Calculations on Cu2ZnB2S5 (space group P1, triclinic) with HSE06 yield a calculated smallest direct band-gap energy E_g,dir of 3.14 eV.
Calculations on KPaOF4 (space group C2/m, monoclinic) with HSE06 yield a calculated smallest direct band-gap energy E_g,dir of 5.45 eV.
Calculations on SrCdHf2O6 (space group R3, rhombohedral) with HSE06 yield a calculated smallest direct band-gap energy E_g,dir of 4.48 eV.
With r²SCANh, we obtain for Be5B12 (space group P1, triclinic) a calculated smallest direct band-gap energy E_g,dir of 0.74 eV and a density ρ of 2.29 g/cm^3.